formula  symmetry  system  theory  remark  result
Ge9Si  R3m  -1.2% biaxial strain in the (0001) plane  PET-OMAD-S (machine-learned potential)  -  E_strain 3.202 meV atom⁻¹; mean in-plane normal stress in the tension-positive convention -1.925 GPa
layered perovskite TiLaLiO4  -  -2.25% biaxial strain in the (001) plane, other dimensions held  PET-OMAD-S (machine-learned potential)  doubtful: it relaxed to a cell whose proportions differ from the given one's by over 8%  E_strain 11.26 meV atom⁻¹; mean in-plane normal stress in the tension-positive convention -7.884 GPa
MgAg6Cl8  Fm-3m  -0.8% biaxial strain in the (110) plane  PET-OMAD-S (machine-learned potential)  -  E_strain 0.353 meV atom⁻¹; mean in-plane normal stress in the tension-positive convention -0.348 GPa
SnGe2Si2  Cm  -1% biaxial strain in the (100) plane  MACE-MPA-0 (machine-learned potential)  -  E_strain 1.881 meV atom⁻¹; mean in-plane normal stress in the tension-positive convention -1.256 GPa
Sn2NiCu5  Pmm2  +1.2% uniaxial strain along [001]  DFT (r2SCAN)  doubtful  E_strain 0.460 meV atom⁻¹
Hf2SrBaO6  Cmmm  +1.5% uniaxial strain along [100]  DFT-PBEsol  -  E_strain 2.497 meV atom⁻¹; tension-positive uniaxial stress 3.957 GPa
Ga4PAs2Sb  Pm  -0.5% biaxial strain in the (100) plane  DFT-PBEsol  -  E_strain 0.650 meV atom⁻¹; mean in-plane normal stress in the tension-positive convention -0.769 GPa
In2GeSiO7  Cm  +1.5% biaxial strain in the (100) plane  DFT (r2SCAN)  -  E_strain 3.674 meV atom⁻¹; mean in-plane normal stress in the tension-positive convention 3.116 GPa
tetragonal HfO2  -  +1% uniaxial strain along [001], other dimensions held  PET-OMat-S (machine-learned potential)  -  E_strain 0.947 meV atom⁻¹; tension-positive uniaxial stress 2.598 GPa
cubic NaTaO3  Pm-3m  -1.5% uniaxial strain along [001]  DFT-PBE  -  E_strain 4.087 meV atom⁻¹; tension-positive uniaxial stress -6.882 GPa
CoTe  P63/mmc  -0.75% biaxial strain in the (0001) plane  MACE-MPA-0 (machine-learned potential)  -  E_strain 1.382 meV atom⁻¹; mean in-plane normal stress in the tension-positive convention -1.683 GPa
InSc7N8  C2/m  +0.5% biaxial strain in the (010) plane  PET-MAD-S 1.6 (machine-learned potential)  -  E_strain 0.815 meV atom⁻¹; mean in-plane normal stress in the tension-positive convention 2.217 GPa
GaScMgO4  R3m  -0.5% uniaxial strain along [0001]  DFT-PBEsol  -  E_strain 0.176 meV atom⁻¹; tension-positive uniaxial stress -0.853 GPa
Ga4PAs3  R3m  +1% biaxial strain in the (0001) plane  PET-OMat-S (machine-learned potential)  -  E_strain 2.149 meV atom⁻¹; mean in-plane normal stress in the tension-positive convention 1.446 GPa
gray selenium (Se)  -  +1% biaxial strain in the (0001) plane  PBE+D3  -  E_strain 0.324 meV atom⁻¹; mean in-plane normal stress in the tension-positive convention 0.194 GPa
Nb2Se3  P2_1/m  +2.4% uniaxial strain along [100]  PET-OMAD-S (machine-learned potential)  -  E_strain 2.959 meV atom⁻¹; tension-positive uniaxial stress 1.922 GPa
TiHfSr2O6  Amm2  +3% biaxial strain in the (100) plane, other dimensions held  DFT (r2SCAN)  -  E_strain 21.55 meV atom⁻¹; mean in-plane normal stress in the tension-positive convention 7.934 GPa
WS2  -  sheet, +3% biaxial strain in its plane  Stillinger-Weber (force field)  -  E_strain 23.04 meV atom⁻¹; mean in-plane stress (σxx + σyy)/2 (negative in compression) 4.072 N/m
GaInN2  P3m1  +1% biaxial strain in the (10-10) plane  DFT (LDA)  -  E_strain 2.465 meV atom⁻¹; mean in-plane normal stress in the tension-positive convention 3.053 GPa
In4Te2SeS  P3m1  -0.5% biaxial strain in the (0001) plane  CHGNet 0.3.0+D3(BJ) (machine-learned potential)  doubtful: it relaxed to a cell whose proportions differ from the given one's by over 8%  E_strain 0.121 meV atom⁻¹; mean in-plane normal stress in the tension-positive convention -0.139 GPa
GeSi2N4  Pm  +0.5% uniaxial strain along [010]  DFT-PBE  -  E_strain 0.355 meV atom⁻¹; tension-positive uniaxial stress 2.166 GPa
GaN  -  -1.2% uniaxial strain along [1-100]  optB88-vdW  -  E_strain 1.446 meV atom⁻¹; tension-positive uniaxial stress -3.332 GPa
BiSb  R3m  +4.5% biaxial strain in the (11-20) plane  DFT (r2SCAN)  -  E_strain 24.33 meV atom⁻¹; mean in-plane normal stress in the tension-positive convention 2.302 GPa
2H-WSe2  -  +2% biaxial strain in the (0001) plane  r²SCAN+rVV10  -  E_strain 11.51 meV atom⁻¹; mean in-plane normal stress in the tension-positive convention 4.440 GPa